We ran HSE06 on a Hf atom (bonded to 5 O at 1.98 to 2.26 Å and 1 Hf at 3.23 Å; 1.8 Å from the defect's centre; 1.6 Å into the monoclinic HfO2 from the interface) at an O vacancy (charge 0; 0.8 Å into the monoclinic HfO2 from the interface) in a stack of m-HfO2(001) on a-SiO2 (remark: one small model of the interface) and found that its ground-state IAO charge of Hf is 1.24 e.